Q: What does hybrid DFT (HSE06) give for Ag7PS6 (P213)?
A: The calculated band gap is 2.0 eV.

Q: What does DFT (r2SCAN) give for Co3Fe5 (Imm2)?
A: The nearest-neighbour spacing d(Co–Co) is 2.44 Å, the nearest-neighbour Fe–Co distance is 2.44 Å and the nearest-neighbour spacing d(Fe–Fe) is 2.45 Å.